First-principles data

With r²SCAN+rVV10, we obtain for Pd(110) deposited on InPO4(112) (remark: this method failed a lab check: work of separation) an ideal work of separation (W_sep) of 1.30 J m-2.

Calculations on SnSe2(0001) deposited on Cu2HgSiSe4(010) with r²SCAN+rVV10 yield an ideal work of separation (W_sep) of 0.334 J m-2, a shortest film–substrate distance of 2.45 Å and an interfacial dipole shift of 0.474 eV.

With r²SCAN+rVV10, we obtain for Pr2O2Se(01-11) deposited on Sr2PdO3(001), fit 2 an ideal work of separation (W_sep) of 0.949 J m-2, a shortest film–substrate distance of 2.43 Å and an interfacial dipole shift of 1.48 eV.

With r²SCAN+rVV10, we obtain for In(101) deposited on Nb5Ge3(101) an ideal work of separation (W_sep) of 2.37 J m-2, a shortest film–substrate distance of 2.82 Å and a work function of In minus that of Nb5Ge3 of 0.213 eV.

With r²SCAN+rVV10, we obtain for AlAs(110) deposited on CaPtF6(01-12) an ideal work of separation (W_sep) of 0.903 J m-2, a shortest film–substrate distance of 1.70 Å and an interfacial dipole shift of 0.0466 eV.

With r²SCAN+rVV10, we obtain for RhTe(10-10) deposited on TiSi2(111) [Fddd] an ideal work of separation (W_sep) of 2.11 J m-2, a shortest film–substrate distance of 2.28 Å and a work function of RhTe minus that of TiSi2 of 0.231 eV.

Calculations on Fm-3m Xe(110) on P3221 SiO2(01-11) with r²SCAN+rVV10 yield an ideal work of separation (W_sep) of 0.0978 J m-2.

With r²SCAN+rVV10, we obtain for Al(100) deposited on NbB2(10-11) an ideal work of separation (W_sep) of 2.49 J m-2, a shortest film–substrate distance of 2.17 Å and a work function of Al minus that of NbB2 of 0.0621 eV.

Calculations on Fm-3m PbS(110) on Pca21 HfO2(110) with r²SCAN+rVV10 yield an ideal work of separation (W_sep) of 0.959 J m-2, a shortest film–substrate distance of 2.33 Å and an interfacial dipole shift of 0.355 eV.

With r²SCAN+rVV10, we obtain for Pmmn TaNi3(010) on I41md TaP(101) an ideal work of separation (W_sep) of 4.50 J m-2, a shortest film–substrate distance of 2.09 Å and a work function of TaNi3 minus that of TaP of 0.0104 eV.

With r²SCAN+rVV10, we obtain for TbZn(110) deposited on Y3TaO7(100) (remark: this method failed a lab check: work of separation) an ideal work of separation (W_sep) of 1.68 J m-2.

With r²SCAN+rVV10, we obtain for R-3m KErS2(0001) on P-3m1 SnSe2(0001) an ideal work of separation (W_sep) of 0.486 J m-2, a shortest film–substrate distance of 3.44 Å and an interfacial dipole shift of -3.88 eV.